Calculated properties

formula & symmetry & case & functional & remark & result \\
\hline
TaSi$_{2}$ & P6$_{2}$22 & interstitial sodium & RPBE on r2SCAN geometries & not checked against measurements; it pushes an atom of Si off its site & E$_{sol}$(Na) vs. bulk Na 6.73 eV \\
clean (111) surface of copper & - & reaction RuO4 → RuO3* + O* at a full inhibitor layer of butanoic acid (bound by nPrCOOH → C4H7O2* + ½ H2; 6.1 per nm²), less one molecule per cell,, in-plane cell area 1.48 nm², pressure of the gas 10 Pa & transition-state theory on optB88-vdW//r2SCAN+rVV10 & not checked against measurements; from a constrained structure, not a true saddle; the inhibitors move aside, over an unknown barrier; the rate leaves out the wait in a deeper state, so may be far too fast; the top may be a constrained point on the way into the layer; with estimated vibrations & log10 of the reverse rate constant in s⁻¹ at 250 °C -0.1; log10 of the reaction probability at 250 °C -0.1 \\
gas-phase dissociation MoCp(allyl)(CO) → MoCp(CO) + allyl & - & - & ωB97M-V//ωB97X-D3(BJ) & not checked against measurements; a ground state's spin is unsure & bond dissociation energy D_0 3.42 eV \\
reaction Ge(GeH$_{3}$)F$_{2}$-GeH$_{3}$ + H2O (Ge-Ge cleavage, aqueous, Ge cluster model) & - & pure water, 3 explicit water molecules added, direct reaction, no adduct formed & r2SCAN-D4/SMD//B3LYP-D4 & this method missed its lab check & relative Gibbs energy of the pre-reactive complex (25 °C, separated reactants as zero) 20.6 kJ mol⁻¹; Gibbs free energy of TS1 (Ge–O formation, Ge–Ge cleavage and H transfer) relative to the separated reactants at 25 °C 133.4 kJ mol⁻¹; ΔG of the intermediate vs. separated reactants (bond broken, new group bound to the center, 25 °C) 121.2 kJ mol⁻¹; ΔG(separated reactants → product complex) at 25 °C 6.3 kJ mol⁻¹ \\
hydroxylated α-cristobalite SiO$_{2}$(101) (4.9 OH/nm², single silanols) & - & etch step (*O)SiF3 + HCl(g) → *OH + SiClF3(g) (HCl breaking the last Si-O back bond), supercell cross-section 1.63 nm² & r2SCAN+rVV10 & - & highest occupied level of the slab relative to the vacuum level before reaction -8.28 eV; lowest unoccupied orbital energy of the initial slab on the absolute vacuum scale -1.60 eV; E$_{HOMO}$ − E$_{vac}$ of the slab (after the step, any gaseous product desorbed) -8.32 eV; E$_{LUMO}$ − E$_{vac}$ of the slab (after the step, any gaseous product desorbed) -1.60 eV \\
CoSi & P2$_{1}$3 & silicon self-interstitial, with one Co atom displaced off-site & PBEsol + dilute-defect thermodynamics & not checked against measurements; may not be converged with the cell's size & effective defect formation energy in the stoichiometric compound at low temperature 6.51 eV \\
bare monoclinic ZrO2(-111) & - & Br atom (bonded to Zr of the surface) of reacted HBr (split into Br (on Zr) and H (on O)), coverage 0.75 per nm² & r2SCAN on r2SCAN+rVV10 geometries & other products may be lower & ground-state partial charge on Br from Bader analysis -0.70 e; Bader charge on core-ionised Br, counting the hole's positive charge 0.04 e; ΔN$_{Bader}$ of the adsorbate (core-hole state minus ground state, overestimates charge transfer) 0.26 \\
an antiparallel bilayer of ZrSe2 in AbC CbA stacking & - & at +4% biaxial strain, sites lettered from the bottom, anions in capitals & optB86b-vdW & not checked against measurements; sensitive to the choice of valence shells & total energy relative to the AbC AcB stacking 71.04 meV per unit cell; vertical distance between the nearest atomic planes of adjacent layers 3.596 Å \\
a single Pd adatom on bare NiSi(010), in the setting Pnma, whose b is the shortest axis & - & including any reaction with the surface & r2SCAN+rVV10 & this method missed its lab check; it reacts with the surface, and a lower structure may well be missing; the thin slab distorts; the surface is metastable, as it has a lower form & binding energy relative to the free atom (positive = bound) 5.34 eV \\
Ge–Si bond cleavage in GeHF$_{2}$-SiH$_{3}$ (a cluster model of SiGe) by HF in aqueous solution & - & 3 additional explicit water molecules, 1 M etchant, direct pathway without adduct formation & DLPNO-CCSD(T)/CBS//B3LYP-D4 plus ωB97M-V/SMD solvation & this method missed its lab check & relative Gibbs energy of the pre-reactive complex (25 °C, separated reactants as zero) 25.8 kJ mol⁻¹; Gibbs energy at 25 °C of the activated complex (formation of Ge–F, rupture of Ge–Si, 3 hydrogen transfers) taking the separated reactants as zero 206.3 kJ mol⁻¹; ΔG(separated reactants → product complex) at 25 °C 18.3 kJ mol⁻¹ \\
TiO$_{2}$(110) (rutile, initially clean) following 1:2 O-to-Cl exchange of 0.9 O/nm² & - & 1.15 nm^2 surface supercell & HSE06//r2SCAN+rVV10 & a rebuilt layer, which a real surface needn't reach; sensitive to the slab's thickness & valence-band maximum (VBM) of the upper half-slab on the absolute vacuum scale -8.84 eV; conduction band minimum of the slab's upper half relative to vacuum -5.21 eV \\
lead-doped SiGe (F-43m) with a dopant concentration of 7.3×10²⁰ atoms/cm³ (3.12% of the germanium replaced) & - & ordered alloy, periodically repeated neutral dopants, lattice constants fixed at the undoped r2SCAN values, no SOC & HSE06 on r2SCAN geometries & not checked against measurements & host-band free-carrier density normalised to the dopant density 0.00; calculated energy gap of the pure host crystal 1.091 eV; calculated energy gap between the highest occupied and lowest unoccupied bands of the doped cell on the k-point mesh 1.034 eV \\
amorphous hydrogenated silicon carbonitride (a-SiCN:H) containing 39 at.% hydrogen (Si$_{36}$N$_{22}$C$_{28}$H$_{54}$ model) & - & reaction Si-H + HBr → Si-Br + H2 of one molecule with one Si-H bond, at one 1.47 Å bond picked as typical, with the attacked Si bonded to 1 H and 3 N, and the leaving H to 1 Si, with the molecule beside it, before it reacts & r2SCAN+rVV10 & the glass is a bond-switching model & Si···H separation of the attacked centre and the leaving atom 1.47 Å; internuclear distance r between the attacked silicon and the bromine of the attacking molecule 5.07 Å; distance between the Br of the molecule and the transferred H 1.47 Å; H(leaving)–H(transferred) distance 4.30 Å \\
amorphous SiO$_{2}$ containing one OH for every six silicon atoms (simulated as Si$_{36}$O$_{75}$H$_{6}$) & - & one Kr atom & transition-state theory on PBE0-D3(BJ) on r2SCAN+rVV10 geometries & not checked against measurements; the glass is a bond-switching model; uncertain by an order of magnitude or more; a real film may be far more permeable & common logarithm of the infinite-dilution permeability in mol m⁻¹ s⁻¹ Pa⁻¹ at T = 200 °C (median of 5 supercells) -29.7; common logarithm of the infinite-dilution permeability in mol m⁻¹ s⁻¹ Pa⁻¹ at T = 400 °C (median of 5 supercells) -25.2 \\
AlCl3 adsorbed on bare rutile SnO2(110) & - & coverage 0.78 per nm², intact & r2SCAN+rVV10 & partly dissociated, with a bond stretched by over 18% & surface distortion energy 2.13 eV; E(adsorbate in adsorbed geometry) − E(relaxed free adsorbate) 3.64 eV; interaction energy of the strained adsorbate and surface in the distortion/interaction analysis -9.24 eV; non-local dispersion part of the adsorption energy -0.51 eV; ΔZPVE upon adsorption 0.04 eV; highest harmonic wavenumber of the adsorbate 605 cm⁻¹ \\
bare WC(0001), ending in W versus amorphous SiO2 with 4.1 OH per nm² & - & initial uptake of HfCl4 with no inhibitor, precursor pressure of 10 Pa & transition-state theory on r2SCAN+rVV10 (no better than guessing on published processes) & this method missed its lab check on sticking probabilities; first steps on ideal surfaces, not a film's selectivity; one patch of a glass that a learned potential made; the slab has a lower form; this approach missed its lab check on selectivity; uptake on WC(0001) may be too high & log10 of the uptake rate on WC(0001) over that on SiO$_{2}$ at 150 °C 0.0; log10 of the uptake rate on WC(0001) over that on SiO$_{2}$ at 250 °C 0.0; log10 of the uptake rate on WC(0001) over that on SiO$_{2}$ at 350 °C 0.0 \\
the reaction CH3C(C)CH* → CH3CC* + CH* on Al-terminated γ-TiAl(110) & - & - & r2SCAN+rVV10//rev-vdW-DF2 & not checked against measurements; the slab's lower magnetic state isn't used & reaction energy E$_{rxn}$, non-interacting separate adsorbates -0.48 eV \\
wurtzite AlN & - & substitutional nickel impurity at the aluminum site, charge q = 0, 2S = 3 & PBEsol (partly with r2SCAN force constants) + T-matrix & not checked against measurements; leaves out scattering by the defect's spin or reorientation & resonant frequency of phonon–defect scattering 5.0 THz \\
the gas-phase ligand exchange MoO2Br2 + SiCl4 → MoO2BrCl + SiBrCl3 & - & - & ωB97M-V//ωB97X-D3(BJ) & not checked against measurements & ΔH‡(298 K) relative to separated reactants on the singlet surface 127.1 kJ mol⁻¹ \\
4H-SiC & P6$_{3}$mc & P$_\text{i}$ diffusion, path: the lowest for long-range travel within one plane, charge -1 & DD-r2SCAN & a rival form or path lies close; not checked against measurements & lowest eigenvalue of the saddle-point elastic dipole tensor relative to the orientation-averaged ground state (positive for lattice expansion) -17.4 eV; intermediate principal component of the activation elastic dipole, saddle point minus orientation-averaged ground state (positive if it expands the crystal) -6.2 eV; maximum eigenvalue of the elastic dipole difference P$_{saddle}$ − ⟨P$_{gs}$⟩, with ⟨ ⟩ the average over orientations (positive = expansive) 6.8 eV \\
clean (110) surface of tungsten & - & reaction Mo(NtBu)2(NMe2)2 → Mo(NtBu)(NMe2)2* + NtBu* (Mo(NtBu)2(NMe2)2 = bis(tert-butylimido)bis(dimethylamido)molybdenum) at a full inhibitor layer of butanal (bound by butanal → C4H7O* + ½ H2; 4.0 per nm²), less one molecule per cell,, in-plane cell area 1.48 nm², pressure of the gas 10 Pa & transition-state theory on rev-vdW-DF2//r2SCAN+rVV10 & not checked against measurements; a product has no bond to the surface, and might desorb; an unconfirmed saddle; its electronic state is in doubt; the product can fall back, so it assumes a further step that takes 1 s; with estimated vibrations & log10 of the net rate per site in s⁻¹ at 150 °C, ignoring competing reactions -25.5; log10 of the net rate per site in s⁻¹ at 250 °C, ignoring competing reactions -22.8; log10 of the net rate per site in s⁻¹ at 350 °C, ignoring competing reactions -22.2 \\
Al$_{2}$O$_{3}$ & R$\bar{3}$c & corundum structure, (01$\bar{1}$2)[01$\bar{1}$$\bar{1}$] shear, all other stress components relaxed & HSE06 on r2SCAN geometries & on a coarse k-mesh that may miss the band edges & band gap at the r2SCAN maximum stress 5.76 eV \\
low-density a-InGaZnO$_{4}$ model with ρ = 4.75 g·cm⁻³ & - & O atom (bonded to 1 In and 2 Ga; 2.99 Å from the defect) at an O vacancy holding one H (charge -1; as H on metal; the missing O was bonded to 1 In, 1 Ga and 1 Zn; nearest metals In at 2.0 Å, Zn at 2.0 Å, Ga at 2.0 Å, Ga at 3.0 Å and Zn at 3.7 Å) & HSE06 on r2SCAN geometries & such values missed their lab check; a learned potential made the glass; it may ionize in a larger cell; metals trap two of the electrons, and in HSE06 such forms are almost never as stable as charge +1 & oxygen-17 quadrupolar coupling C_Q 5.22 MHz \\
β-Si$_{3}$N$_{4}$ & - & substitutional zirconium impurity at the silicon site, charge -1, spin 1/2, about Cs symmetry, nucleus: Si with 4 N at 1.73 to 1.74 Å, 4.59 Å from the atom with the most spin & HSE06 & the isotropic part lacks core polarization & Fermi-contact hyperfine coupling a for silicon-29 -50.1 MHz; ²⁹Si anisotropic HFCC A$_{aniso}$ (A∥ = A$_{iso}$ + 2A_aniso) -2.82 MHz \\
isolated Zn⁰–Ta⁰ atom pair & - & interaction energy as a fraction of the bare internuclear repulsion, lowest state identified & scalar-relativistic r2SCAN & not checked against measurements & screening function φ(0.8 Å) 0.0109; screening function φ(0.9 Å) 0.00730 \\
non-crystalline In-Zn oxide of metal composition In:Zn = 1:3 & - & Zn atom (neighbours O at 1.86, 1.91, 2.05 and 2.06 Å; nearest metal Zn at 2.71 Å; 4.7 Å from the defect) at an O vacancy (charge +1; the missing O was bonded to 4 Zn; nearest metals Zn at 1.7 Å, Zn at 2.0 Å, Zn at 2.4 Å, Zn at 2.5 Å and Zn at 3.4 Å) & HSE06 on r2SCAN geometries & not checked against measurements; a learned potential made the glass; the isotropic part lacks core polarization; this form is never the stable one in HSE06 & ⁶⁷Zn Fermi contact coupling constant 17.8 MHz; principal value of A(⁶⁷Zn) with the smallest magnitude 16.9 MHz; intermediate-magnitude principal value of the ⁶⁷Zn hyperfine tensor 17.1 MHz; ⁶⁷Zn HFC tensor principal value of greatest magnitude 19.5 MHz \\
the aqueous reaction HF + SiH2(OH)(SbH2) → SiH2F(OH) + SbH3 & - & undissociated molecules at 1 mol/L in pure water, no explicit solvent & DLPNO-CCSD(T)/CBS//B3LYP-D4 plus ωB97M-V/SMD solvation & checked against only a few measurements; the continuum hydrates HF too weakly & ΔG at 25 °C -115.3 kJ mol⁻¹ \\
pristine molybdenum (110) substrate & - & C atom (bonded to 4 C) of intact adsorbed tBuCOOH, adsorption density 0.89 nm⁻² & r2SCAN ΔSCF on r2SCAN+rVV10 geometries & not checked against measurements & core-level C 1s binding-energy shift (relative to C bonded to 4 C in gaseous tBuCOOH, after adding the adsorbate-free surface's work function) -1.26 eV; initial-state part of the C 1s shift (relative to C bonded to 4 C in gaseous tBuCOOH, after adding the adsorbate-free surface's work function) 0.71 eV; final-state (screening) part of the C 1s shift (relative to C bonded to 4 C in gaseous tBuCOOH, after adding the adsorbate-free surface's work function) -1.97 eV \\
interstitial molecular N$_{2}$ in amorphous In-Ga-Zn-O with In:Ga:Zn of 2:1:2 & - & N$_{2}$ molecule with both N atoms unattached to metals, charge state 0 & r2SCAN & a learned potential made the glass & distance between the two bonded nitrogen atoms 1.094 Å; highest harmonic vibrational frequency of the defect atoms (host fixed) 2394 cm⁻¹; average Bader charge of those N atoms -0.03 e \\
N on O's site in amorphous Ga-Zn oxide (Ga:Zn = 5:1) & - & at an O site originally bonded to Ga at 1.86 Å, Ga at 1.89 Å, Ga at 1.98 Å & HSE06 & a learned potential made the glass; not checked against measurements, and a related check on crystals missed; the RPA puts such levels lower in energy; one site in one model; may include the glass's own relaxation & (+/-) transition level below the conduction band 1.77 eV \\
one Mo atom on free-standing monolayer 1T-PtSe2 with one Pt vacancy & - & at the transition state for passing through & r2SCAN+rVV10 & - & h above the central plane of the sheet 2.29 Å; Bader charge of Mo 0.98 e; Hirshfeld magnetic moment of Mo 2.66 Bohr magnetons; total magnetic moment 4 Bohr magnetons; r$_{min}$(Mo–Se) 2.41 Å; r$_{min}$(Mo–Pt) 2.60 Å \\
ZB Al$_{0.75}$Sc$_{0.25}$N containing 2.08% calcium and 2.08% hafnium (cation basis) & - & stress-free, Al$_{34}$Sc$_{12}$HfCaN$_{48}$ SQS supercell, one configuration & r2SCAN+rVV10 & - & effective number of nearest neighbors of Hf 4.0; mean interatomic distance from Hf to its bonded neighbors 2.041 Å; effective number of nearest neighbors of N 3.8; mean interatomic distance from N to its bonded neighbors 1.942 Å \\